Relaxed structures from a DFT study of anatase TiO2 with 3 V for Ti and 1 Li for Ti in 16 formula units; lowest arrangement found, stress-free

They can include metastable forms, forms that only their symmetry keeps from distorting, and reference structures, such as a clean host or a free molecule. Many lattices were held, and may come from another functional. Learned potentials proposed many of the starting structures, and made any amorphous part.

A crystal, started in the anatase structure (1 Li, 32 O, 12 Ti and 3 V atoms), relaxed in PBEsol with the lattice free:
48
Lattice="7.5239 0.0023 -0.0316 0.0023 7.5669 0.0279 -0.0392 0.0348 9.436" pbc="T T T"
Ti 0.078 0.001 0.015
Ti 0.021 3.817 0.032
V 3.771 4.06 0.003
O 3.745 1.895 0.098
O 3.764 5.684 0.101
O 7.516 1.889 0.366
O 7.5 5.678 0.395
O 3.746 0.051 1.723
O 3.742 3.698 1.726
O 0.014 3.783 2.001
O 0.023 7.551 2.019
Ti 3.734 1.877 2.322
Ti 7.495 1.885 2.311
Li 3.775 5.675 2.314
Ti 7.438 5.671 2.414
O 1.875 1.881 2.705
O 5.615 1.878 2.694
O 5.657 5.666 2.845
O 1.871 5.665 2.912
O -0.018 1.881 4.328
O 3.747 1.881 4.253
O 0.023 5.658 4.453
V 2.068 5.666 4.621
O 3.717 5.663 4.648
Ti 1.866 1.892 4.72
Ti 5.639 1.884 4.72
Ti 5.771 5.654 4.708
O 1.881 3.804 5.078
O 5.607 3.761 5.112
O 1.88 7.518 5.091
O 5.613 7.555 5.127
O 1.833 1.875 6.63
O 5.585 1.871 6.667
O 1.77 5.654 6.696
O 5.655 5.651 6.749
Ti 5.569 3.745 7.08
Ti 1.822 3.781 7.062
Ti 1.822 7.488 7.057
Ti 5.573 7.497 7.069
O 7.476 3.721 7.492
O 3.703 3.778 7.474
O 3.707 7.545 7.479
O 7.477 7.583 7.508
O 5.548 0.052 9.06
O 1.87 3.846 9.063
O 5.556 3.825 9.068
O 1.881 7.591 9.078
V 3.779 0.274 9.412

A crystal, started in the anatase structure (1 Li, 32 O, 12 Ti and 3 V atoms), relaxed in r2SCAN+rVV10 with the lattice free:
48
Lattice="7.5296 0.0025 -0.0339 0.0025 7.5745 0.0296 -0.0423 0.0371 9.4033" pbc="T T T"
Ti 0.073 0.002 0.013
V 3.815 0.237 -0.014
Ti 0.025 3.82 0.031
V 3.776 4.068 0.013
O 3.748 1.889 0.106
O 3.77 5.686 0.108
O 7.524 1.891 0.356
O 7.508 5.684 0.381
O 3.748 0.05 1.728
O 3.745 3.712 1.735
O 0.013 3.786 1.999
O 0.022 7.561 2.017
Ti 3.734 1.888 2.317
Ti 7.498 1.888 2.301
Li 3.779 5.687 2.306
Ti 7.438 5.678 2.399
O 1.874 1.884 2.69
O 5.619 1.882 2.679
O 5.656 5.673 2.819
O 1.878 5.67 2.888
O 3.748 1.887 4.246
O -0.019 1.883 4.32
O 0.017 5.667 4.43
V 2.068 5.667 4.591
O 3.714 5.67 4.625
Ti 1.865 1.888 4.704
Ti 5.643 1.886 4.705
Ti 5.765 5.662 4.686
O 1.877 3.812 5.052
O 5.609 3.768 5.088
O 1.878 7.525 5.066
O 5.614 7.563 5.104
O 1.841 1.879 6.612
O 5.584 1.876 6.649
O 1.774 5.661 6.68
O 5.66 5.659 6.728
Ti 1.825 3.788 7.036
Ti 1.826 7.491 7.034
Ti 5.574 7.504 7.048
Ti 5.568 3.751 7.056
O 3.705 3.794 7.445
O 3.71 7.554 7.449
O 7.481 3.728 7.46
O 7.482 7.596 7.475
O 5.547 0.051 9.034
O 1.873 3.848 9.04
O 5.556 3.826 9.045
O 1.884 7.596 9.054

A crystal, started in the anatase structure (1 Li, 32 O, 12 Ti and 3 V atoms), relaxed in LDA with the lattice free:
48
Lattice="7.4586 0.0014 -0.0317 0.0014 7.5005 0.0294 -0.0394 0.0367 9.3438" pbc="T T T"
V 3.759 0.228 -0.015
Ti 0.012 3.777 0.031
V 3.731 4.024 0.012
Ti 0.047 7.497 0.045
O 3.71 1.887 0.124
O 3.731 5.646 0.095
O 7.447 1.871 0.355
O 7.432 5.627 0.387
O 3.712 0.038 1.718
O 3.709 3.684 1.73
O 0.021 3.748 1.987
O 0.026 7.486 2.004
Ti 3.707 1.867 2.29
Ti 7.436 1.868 2.291
Li 3.745 5.623 2.299
Ti 7.382 5.62 2.39
O 1.861 1.861 2.674
O 5.567 1.86 2.661
O 5.605 5.615 2.808
O 1.863 5.615 2.866
O 3.717 1.869 4.215
O -0.016 1.865 4.287
O 0.032 5.61 4.407
V 2.045 5.613 4.571
O 3.692 5.613 4.602
Ti 1.854 1.87 4.67
Ti 5.587 1.865 4.671
Ti 5.711 5.606 4.658
O 1.866 3.771 5.021
O 1.866 7.453 5.034
O 5.558 3.729 5.058
O 5.561 7.488 5.072
O 1.818 1.857 6.571
O 5.537 1.853 6.606
O 1.755 5.604 6.626
O 5.605 5.602 6.685
Ti 1.808 3.75 6.992
Ti 5.52 3.718 7.01
Ti 1.808 7.429 6.991
Ti 5.526 7.44 7.006
O 3.67 3.741 7.405
O 7.41 3.686 7.415
O 3.674 7.481 7.41
O 7.412 7.517 7.429
O 5.501 0.053 8.975
O 1.854 3.815 8.982
O 5.506 3.792 8.989
O 1.865 7.528 8.995
